[r2SCAN] ZnZr6N3(100) slab in No. 11: workfunction = 3.76 eV
[r2SCAN] AlS in R3m: r2SCAN-calculated ε_inf = 5.37
[r2SCAN] O3-NaTiO2 in No. 166: ρ = 4.03 g cm⁻³, energy above the convex hull of competing phases = -5 meV/atom, cohesion energy = 5.56 eV atom⁻¹, electronic density of states at the Fermi level N(E_F) = 0.29 per eV per atom
[r2SCAN] Sr3Au8 in No. 71: G = 15 GPa, elastic modulus (E) = 43 GPa
[r2SCAN] Mn5Co6Ga in No. 164: ρ = 8.30 g cm⁻³, energy above the convex hull of competing phases = 48 meV/atom, cohesion energy = 4.10 eV atom⁻¹, electronic density of states at the Fermi level N(E_F) = 0.63 per eV per atom
[r2SCAN+rVV10] SnP2S6 in No. 146: bulk modulus B = 25 GPa
[r2SCAN] Ag6MgF12(3-1-21) slab in No. 148: workfunction = 6.61 eV
[HSE06] SrLa2Sc2O7 in No. 136: computed electronic band gap = 5.46 eV
[G0W0 with the Bethe-Salpeter equation (from r2SCAN)] RbAlBr6 in No. 1: computed optical band gap (G0W0-BSE) = 2.66 eV, energy of the lowest-lying direct excitonic state at the G₀W₀+BSE level = 2.70 eV, computed exciton binding energy included in the optical gap = 2.01 eV
[r2SCAN] Ba2O(SO4) in No. 140: mean atomic volume = 18.8 Å^3/atom
[r2SCAN+rVV10] ThSe2Br2 in No. 2: G = 9 GPa, elastic modulus (E) = 23 GPa
[r2SCAN] NaCu2O2 in No. 62: computed smallest direct gap = 0.99 eV
[PBEsol+DMFT at 600 K] MgMo2O4 in Fd-3m: fraction of states at the poorer edge of the gap from a single magnetic species in dynamical mean-field theory = 0.00 %
[G0W0 with spin-orbit coupling] elpasolite-type Rb2NaAlF6: computed electronic band gap = 12.21 eV
[r2SCAN+rVV10] SiTe in No. 160: mean atomic volume = 24.7 Å^3/atom
[r2SCAN+DMFT at 600 K with U = 6.3 eV and a fixed double counting] Fe3NiSi in No. 166, u: 6.3, double counting: fixed, bands: r2scan, kelvin: 600: magnetic-ion contribution to the states at the poorer edge of the DMFT gap (0 if there is no gap or a wide band sets it) = 0.00 %